DFT results

At the ωB97M-V//ωB97X-D3(BJ) level, the gas-phase dissociative ionization e⁻ + SnF(NH2) → Sn(NH2)⁺ + F + 2 e⁻ (remark: not checked against measurements) shows a thermochemical onset at 0 K of 11.82 eV. According to r2SCAN-D4//ωB97X-D3(BJ), H⁺ fragment ion production via e⁻ + SnH₂(PH₃) → SnH(PH₃) + H⁺ + 2e⁻ in the gas phase (remark: not checked against measurements) has a thermochemical onset at 0 K of 16.19 eV. At the r2SCAN-D4//ωB97X-D3(BJ) level, the gas-phase dissociative electron attachment e⁻ + VEtCl3 → VEtCl2⁻ (rearranged) + Cl (remark: not checked against measurements) shows a thermochemical onset at 0 K of 1.89 eV. At the CCSD(T)//ωB97X-D3(BJ) level, the gas-phase EI fragmentation pathway Sb(NH₂)₃ + e⁻ → [Sb(NH₂)₂]⁺ + NH₂ + 2e⁻ (remark: not checked against measurements) shows a thermochemical onset at 0 K of 9.38 eV. According to B2GP-PLYP-D3(BJ)//ωB97X-D3(BJ), the gas-phase dissociative ionization e⁻ + InH3(NCMe) → InH2(NCMe) + H⁺ + 2 e⁻ (NCMe: acetonitrile) (remark: not checked against measurements) has a thermochemical onset at 0 K of 16.64 eV. According to ωB97M-V//ωB97X-D3(BJ), the gas-phase dissociative ionization e⁻ + Mg(thd)2 → Mg(thd)⁺ + thd + 2 e⁻ (thd: 2,2,6,6-tetramethyl-3,5-heptanedionato) (remark: not checked against measurements) has a thermochemical onset at 0 K of 11.34 eV. According to CCSD(T)//ωB97X-D3(BJ), the gas-phase dissociative electron attachment e⁻ + CoHCl2 → CoHCl + Cl⁻ (remark: not checked against measurements; spin-contaminated) has a thermochemical onset at 0 K of -0.71 eV. At the B2GP-PLYP-D3(BJ)//ωB97X-D3(BJ) level, the EI fragmentation C₂F₅COF + e⁻ → [FCO]⁺ + C₂F₅ + 2e⁻ (gas phase) (parent molecule: pentafluoropropionyl fluoride) (remark: this method's mean absolute error is over its lab check's limit) shows a thermochemical onset at 0 K of 12.92 eV. At the r2SCAN-D4//ωB97X-D3(BJ) level, the gas-phase dissociative electron attachment e⁻ + Mo(NCMe)2 → Mo(NCMe)⁻ + MeCN (NCMe: acetonitrile) (remark: not checked against measurements; an electronic state is unsure; a ground state's spin is unsure) shows a thermochemical onset at 0 K of -0.28 eV. According to CCSD(T)//ωB97X-D3(BJ), the gas-phase dissociative ionization e⁻ + CH2NHMe → NHMe + CH2⁺ + 2 e⁻ (parent molecule: methylaminomethyl radical) (remark: not checked against measurements) has a thermochemical onset at 0 K of 14.53 eV. According to ωB97M-V//ωB97X-D3(BJ), the gas-phase dissociative ionization e⁻ + ZrOF → ZrO + F⁺ + 2 e⁻ (remark: not checked against measurements; a ground state's spin is unsure; spin-contaminated) has a thermochemical onset at 0 K of 23.71 eV. At the B2GP-PLYP-D3(BJ)//ωB97X-D3(BJ) level, the gas-phase dissociative electron attachment e⁻ + IrMe2 → IrMe + CH3⁻ (remark: not checked against measurements) shows a thermochemical onset at 0 K of 2.68 eV.